DFT results

Crystal & Symmetry & Case & Theory & Remark & Result \\
\hline
GaN & - & Ta_Ga center, lowest formation energy configuration for each q & DD-r²SCAN & not checked against measurements & lowest principal value of the defect elastic dipole, q = +1, Fermi energy at the valence-band maximum (expansion positive) 2.8 eV; intermediate principal double-force moment of the defect (elastic dipole, positive = expansive), charge +1, Fermi level at the top of the valence band 8.9 eV; largest principal elastic dipole component, q = +1, Fermi level referenced to and set at the VBM (positive sign for lattice dilation) 12.1 eV \\
non-crystalline InGaZnO4 & - & O atom (bonded to 1 In, 2 Ga and 1 Zn; 3.83 Å from the defect) at an O vacancy holding one H (charge -1; as H on metal; the missing O was bonded to 1 In, 1 Ga and 1 Zn; nearest metals In at 1.8 Å, Zn at 1.9 Å, Ga at 2.1 Å, In at 2.7 Å and In at 3.5 Å) & r²SCAN & not checked against measurements; a learned potential made the glass; it may ionize in a larger cell; metals trap two of the electrons, and in HSE06 such forms are almost never as stable as charge +1; without the cell's charged background, about 0.2 eV higher per unit of positive charge; with the core hole its sign may differ & initial-state O 1s core-level binding energy shift relative to the O average in the defect-free film -0.02 eV; change in the atom's initial-state O 1s binding energy on introducing the defect -0.20 eV \\
NH3-assisted hydrolysis of the Si–O bond in the SiO2 cluster model SiF3-OSiH3 in aqueous solution & - & extra explicit waters: 3, etchant: 1 M, mechanism: associative, path: alternative to the lowest found & r²SCAN-D4/SMD//B3LYP-D4 & this method missed its lab check & ΔG‡ at 25 °C (maximum rise in G from the reactants or any prior minimum) 45.1 kJ/mol \\
one F atom replacing one O atom in amorphous In-Ga-Zn oxide (In:Ga:Zn atomic ratio 2:1:1) & - & - & HISS & a learned potential made the glass; not checked against measurements & std. dev. of ΔEr among sites (O vacancy filling, reactant ½F2, charge state 0 to +1, Fermi level at the CB minimum) 0.34 eV; std. dev. of ΔEr among sites (O vacancy filling, reactant ½F2, charge state +2 to +1, Fermi level at the CB minimum) 0.47 eV \\
pristine freestanding hexagonal SiO2 bilayer with one HCl molecule on it & - & physisorbed & HSE06-D3(BJ) on r²SCAN+rVV10 geometries & - & calculated Γ-point band gap (84-atom sheet supercell) 6.83 eV \\
Pca2₁ Hf0.75Zr0.25O2 with 12.5% La on cation sites, compensated by vacancies on 3.12% of O sites & - & cell and ions relaxed to zero stress, single Hf21Zr7La4O62 SQS cell, single-domain state, 1 along the long axis, 3 along P measured from the fluorite phase & LDA & not checked against measurements; functionals disagree widely & clamped-film piezoelectric coefficient d33,f along c -1.75 pm/V \\
hydroxylated monoclinic ZrO2(001), with 7.5 bridging OH per nm² & - & reaction O-H* + Hf(NMe2)4 → O-Hf(NMe2)3* + HNMe2 (first ligand exchange), 1.07 nm² cell & ωB97M-V//r²SCAN+rVV10 & not checked against measurements; crowded by its periodic images & binding energy before reaction (negative if bound) -2.57 eV \\
In3AlAs4 & P-43m & O_As center, ordered alloy & r²SCAN+rVV10 with HSE06 band edges & such peaks were too low in GaN; this method missed its lab check on levels & PL peak position for radiative hole capture by the -1 charge state 0.37 eV \\
Nb4N3 & I4/mmm & Nb vacancy (V_Nb) diffusion, self-diffusion, element-rich limits from the pure elements or the onset of spontaneous vacancy formation, other compounds neglected & optB86b-vdW on r²SCAN geometries & the same calculation in r2SCAN missed its lab check; diffusion in real samples may be far faster & Nb-rich activation energy for diffusion via equilibrium vacancies 5.11 eV; N-rich activation energy for diffusion via equilibrium vacancies 3.10 eV \\
wurtzite AlN with 16.7% Ca and 16.7% Zr on the cation sublattice & - & (0001) layer biaxially strained by 0%, one Al32Ca8Zr8N48 quasirandom cell, no configurational averaging & r²SCAN+rVV10 & not checked against measurements & vL along c at constant D 8.20 km s⁻¹ \\
gaseous IrI(CO)2⁻ & - & doublet, anion of: dicarbonyliodoiridium & ωB97X-D3(BJ) & - & E_ZPE 0.447 eV; lowest vibrational frequency in the harmonic approximation 23 cm-1; highest harmonic vibrational frequency 2024 cm-1 \\
gas-phase dissociative ionization e⁻ + Cu(acac)(SMe2) → Cu(SMe2)⁺ + acac + 2 e⁻ & - & acac: acetylacetonato & B2GP-PLYP-D3(BJ)//ωB97X-D3(BJ) & not checked against measurements & 0 K thermochemical threshold energy 9.97 eV \\
non-polar orthorhombic (Pbcn) Hf0.5Zr0.5O2 with Ga on 3.12% of the cation sites and Ta on 3.12% of the cation sites & - & stress-free, one quasi-random Hf15Zr15GaTaO64 cell & r²SCAN+rVV10 & - & Ga effective coordination number 5.8; d_mean(Ga), bond length 2.007 Å; Hf effective coordination number 5.8; d_mean(Hf), bond length 2.079 Å; Zr effective coordination number 5.8; d_mean(Zr), bond length 2.095 Å \\
hydrogen-transfer step H2O2* + Me-amd* → OOH* + HMe-amd* over Cu(111) & - & HMe-amd: N,N'-dimethylacetamidine, Me-amd: N,N'-dimethylacetamidinate & harmonic transition-state theory on RPBE//rev-vdW-DF2 & - & log10 of the reverse rate coefficient in s⁻¹ per surface site at 300 °C, for unit coverages of the reacting species 9.1 \\
the gas-phase dissociative electron attachment e⁻ + C6F12O → CF3CFC(O)CF(CF3)2⁻ + F & - & parent molecule: perfluoro(2-methyl-3-pentanone) & B2GP-PLYP-D3(BJ)//ωB97X-D3(BJ) & not checked against measurements & 0 K thermochemical threshold energy 1.03 eV \\
Ir & - & - & r²SCAN & not checked against measurements & ballistic conductance per unit area across the (001) plane 2.02 ×10¹⁵ S/m²; ballistic conductance per unit area across the (110) plane 2.01 ×10¹⁵ S/m²; ballistic conductance per unit area across the (111) plane 1.89 ×10¹⁵ S/m²; direction-averaged specific Sharvin conductance 2.01 ×10¹⁵ S/m² \\
Si (Fd-3m) doped with 0.463 at.% substitutional C (2.3×10²⁰ cm⁻³) & - & periodically repeated neutral dopants, lattice constants fixed at the undoped r2SCAN values, no SOC & r²SCAN & the same calculation in HSE06 missed its lab check & calculated doping-induced band gap change between the host-like band edges 0.003 eV \\
pristine Ru(0001) & - & C atom (in C2H5; bonded to 2 H and C, and to 3 Ru of the surface) of reacted GaEt3 (split into C2H5Ga (on Ru) and 2 × C2H5 (on Ru)), adsorption density 0.99 nm⁻² & r²SCAN ΔSCF on r²SCAN+rVV10 geometries & its lab check passed, but had no case like this; other products may be lower & C 1s core-level binding energy (CLBE, Fermi-level reference, aligned to one measured peak) 284.46 eV \\
dissociation of adsorbed HCN into CN* and H* on Al-terminated θ-CuAl2(001) & - & - & harmonic transition-state theory on optB88-vdW//rev-vdW-DF2 & the same calculation in rev-vdW-DF2 missed its lab check on barriers; the surface itself rearranges & log10(kf/s⁻¹) at 200 °C 3.9; log10(kf/s⁻¹) at 300 °C 5.6; log10(kf/s⁻¹) at 400 °C 6.8; log10 of the reverse rate coefficient in s⁻¹ per surface site at 300 °C, for unit coverages of the reacting species 8.2; log10 of the reaction probability per gas-surface collision at 300 °C 0.0 \\
CoCl2(10-14) with one added CoCl2 unit & - & reaction Co(TMEDA)* + 2 Cl* → CoCl2(TMEDA)(g) (TMEDA = tetramethylethylenediamine) at the added Co atom (originally bonded to 4 Cl), 1.49 nm² cell & HSE06-D3(BJ)//r²SCAN+rVV10 & not checked against measurements & desorption energy of the volatile etch product 1.71 eV \\
TaN & P-6m2 & migration of the W interstitial & PBEsol on r²SCAN geometries & not checked against measurements & migration energy in the (001) plane 2.01 eV; upper bound on the migration barrier for three-dimensional diffusion 2.78 eV; E_sol of W at the highest saddle point (μ_W = E_bulk) 16.21 eV \\
CH2/Al3Sc(111) with mixed Al/Sc termination & - & - & r²SCAN+rVV10//rev-vdW-DF2 & the same calculation in rev-vdW-DF2 missed its lab check & E_form using CH4 gas and H2 gas as references 0.40 eV \\
B20 PtAl & - & - & LAK & not checked against measurements & Fermi surface area (both spin channels included) 7.68 Å⁻²; ⟨vF⟩ 6.34 ×10⁵ m/s; Fermi-level DOS per atom 0.127 states/(eV atom) \\
reaction HfHF3(g) → HfHF2(g) + F(g) & - & - & ωB97M-V//ωB97X-D3(BJ) & not checked against measurements & dissociation energy at 0 K 7.13 eV \\
pristine Mo(110) & - & Co atom (in C6H5CoO; bonded to 6 C, and to 2 Mo of the surface) of the adsorbed product of the step CoCp(CO)2 → Co(C5H5)(CO)* + CO*, adsorption density 0.89 nm⁻² & RPBE ΔSCF on r²SCAN+rVV10 geometries & not checked against measurements; the product may have lower forms; less sure for a transition metal in a compound & core-level Co 2p3/2 binding-energy shift (relative to Co bonded to 7 C in gaseous CoCp(CO)2, after adding the adsorbate-free surface's work function) -3.02 eV \\
the reaction Al(Me-amd)I2* → AlI2* + Me-amd* on Al/Ir-terminated IrAl(110) & - & Me-amd: N,N'-dimethylacetamidinate & harmonic transition-state theory on optB88-vdW//rev-vdW-DF2 & the same calculation in rev-vdW-DF2 missed its lab check on barriers & log10 of the reverse rate coefficient in s⁻¹ per surface site at 300 °C, for unit coverages of the reacting species 13.1; log10 of the reaction probability per gas-surface collision at 300 °C 0.0 \\
a single Bi adatom on Ag(111) & - & - & r²SCAN+rVV10 & - & minimum adatom–Ag distance in the ground-state adsorption geometry 2.78 Å; zad − z_top(clean) at the lowest-energy site 2.14 Å; QTAIM (Bader) charge at the minimum-energy site 0.10 e; absolute Hirshfeld spin moment of the adatom at its most stable site 0.00 Bohr magnetons; hcp versus fcc hollow energy difference, hcp minus fcc 0.045 eV \\
Si & Fd-3m & ordered alloy with B on 1 of 32 Si sites, neutral Si31B cell of symmetry I-43m, in tension along [111], other stresses relaxed & RPBE & not checked against measurements; earlier instabilities weren't tested; the crystal gives way abruptly & ideal tensile strength σ_ideal at the first Cauchy stress maximum 18.9 GPa; engineering tensile strain at peak stress 16.9 % \\
aqueous-phase [Bi(NH3)5(H2O)2]3+ & - & distorted pentagonal bipyramidal, singlet & ωB97M-V/SMD//B3LYP-D4 with no outer waters & - & HOMO eigenvalue -10.170 eV; LUMO eigenvalue (state may have diffuse character) 0.432 eV; solvation energy ΔE_solv in implicit solvent -1734.4 kJ/mol; electric dipole moment μ (centre-of-mass origin) 8.57 D \\
Si substituting for one Pt atom at a depth of 1.0 Å in Si-terminated PtSi(011) & - & off-site relaxation of Si, indices for a cell with b < a < c & rev-vdW-DF2 & this method missed its lab check on pure metals & substitution energy of Si for Pt relative to bulk Si and bulk Pt 2.04 eV; energy change on moving the impurity to this site from an equivalent site 4.0 Å below the surface -0.71 eV \\
one Re atom on free-standing pristine monolayer 1H-MoTe2 & - & at the transition state for passing through & r²SCAN+rVV10 & - & out-of-plane distance from the centre plane of the sheet 2.64 Å; QTAIM charge of Re 0.01 e; Hirshfeld moment on Re 2.00 Bohr magnetons; net magnetic moment (spin) 3 Bohr magnetons; d_min(Re–Te) 2.51 Å; d_min(Re–Mo) 2.64 Å \\
a regular Zn-O bond near the interface of amorphous HfO2 on amorphous InGaZn4O7 & - & 1.9 Å into the amorphous InGaZn4O7 from interface 2, total charge 0, reaction: Zn-O + H2 → Zn-H + H-O & RPBE + transition-state theory with a kT/h prefactor & one path at one site in one model; may include a change elsewhere in the stack; not checked against measurements & order of magnitude, log10(k/s⁻¹), of the forward rate with zero-point vibrational energy correction at 125 °C 3.5; order of magnitude, log10(k/s⁻¹), of the forward rate with zero-point vibrational energy correction at 400 °C 7.6 \\